DFT results

Formula; Space group; System; Method; Remark; Result
diamond cubic Si; Fd-3m; vacancy of Si next to interstitial Li, net spin 2 μB at charge +1 and 3 μB at charge 0; r2SCAN + one-dimensional multiphonon theory with HSE06 coupling; "the spin is unsure; such values missed their lab check badly, and real capture can be far faster"; hole capture cross section by direct multiphonon emission at 300 K for the defect in charge state 0 1.1e-15 cm²
IGZO (InGaZnO4); No. 10; interstitial oxygen next to hydrogen at an interstitial site, cation-ordered cell, M = 1 μB at charge +2, M = 0 μB at charge +1, metastable structure in charge state +1; DD-r2SCAN + one-dimensional multiphonon theory with HSE06 coupling; "the pair isn't bound at some charges; one vibration describes it poorly; other routes probably dominate; such values missed their lab check badly, and real capture can be far faster"; σ_n (direct multiphonon, 300 K, q = +2) 3.6e-23 cm²
monoclinic hafnium oxide; -; cadmium substituting for hafnium, net spin moment: 2 μB for charge +2, 1 μB for charge +1; HISS + one-dimensional multiphonon theory with HSE06 coupling; "the same atoms are lower as another defect; the carrier changes its orbital on the way; the host also self-traps holes; from an extrapolated curve; such values missed their lab check badly, and real capture can be far faster"; hole capture cross section by direct multiphonon emission at 300 K for the defect in charge state +1 4.7e-18 cm²
4H-SiC; P63mc; interstitial Ir, net spin 1 μB at charge +2 and 0 μB at charge +1, in a metastable form at charge +1; DD-r2SCAN + one-dimensional multiphonon theory with HSE06 coupling; "one charge is never the lowest (negative U); a lower electronic state was found; such values missed their lab check badly, and real capture can be far faster"; hole capture cross section by direct multiphonon emission at 300 K for the defect in charge state +1 1.3e-21 cm²
α-quartz silica; -; carbon at an interstitial site, net spin moment: 1 μB for charge -1, 0 μB for charge -2; HISS + one-dimensional multiphonon theory with HSE06 coupling; "the repulsion is overstated; depends on where the coupling is taken; such values missed their lab check badly, and real capture can be far faster"; σ_n (direct multiphonon, 300 K, q = -1) 1.5e-20 cm²
beta-silicon nitride; No. 176; hydrogen at an interstitial site next to carbon substituting for silicon, spin magnetic moments of 1 and 0 μB in charge states -2 and -3, respectively, metastable in charge state -2; r2SCAN + one-dimensional multiphonon theory with HSE06 coupling; "one charge is never the lowest (negative U); the carrier changes its orbital on the way; the repulsion is overstated; depends on where the coupling is taken; such values missed their lab check badly, and real capture can be far faster"; σ_n (direct multiphonon, 300 K, q = -2) 7.3e-22 cm²
corundum (alumina); -; hydrogen at an interstitial site, net spin moment: 0 μB for charge +1, 1 μB for charge 0; r2SCAN + one-dimensional multiphonon theory with HSE06 coupling; "one charge is never the lowest (negative U); one vibration describes it poorly; from an extrapolated curve; other routes probably dominate; such values missed their lab check badly, and real capture can be far faster"; σ_n (direct multiphonon, 300 K, q = +1) 2.4e-18 cm²
β-Ga2O3; C2/m; Mg on Ga's site, on the Ga site with 6 O neighbours at a mean 2.00 Å, net spin 1 μB at charge 0 and 0 μB at charge -1; r2SCAN + one-dimensional multiphonon theory with HSE06 coupling; "the host also self-traps holes; this level is far from its measurements; from an extrapolated curve; near or past the s-wave limit, so it only shows fast capture; such values missed their lab check badly, and real capture can be far faster"; hole capture cross section by direct multiphonon emission at 300 K for the defect in charge state -1 2.2e-13 cm²
gallium nitride (GaN); -; germanium substituting for nitrogen, net spin moment: 1 μB for charge 0, 0 μB for charge -1; HISS + one-dimensional multiphonon theory with HSE06 coupling; "other routes probably dominate; such values missed their lab check badly, and real capture can be far faster"; σ_n (direct multiphonon, 300 K, q = 0) 2.6e-24 cm²